CaGeI4 (space group C2/m); RS-DDH; theoretical Eg^dir 3.571 eV
Ba4PoTe3 (space group Pm-3m); HSE12; theoretical Eg^dir 2.481 eV
BiHMgRa (space group P3m1); mTASK; theoretical Eg^dir 3.007 eV
Al2GaN4Sc (space group Pm); DFT-LDA; theoretical Eg^dir 3.094 eV